Calculations on tetragonal Sr2CaMgF8 (I4/mmm, tetragonal) with DFT (PBE) yield a conduction-band effective mass of 0.56 m_0.
Calculations on the cubic Ta (001) surface (Im-3m, cubic) (slab thickness = 6.6 Å) with DFT (PBE) yield a DOS within ~0.2 eV of E_F of 1.253 states/eV per atom.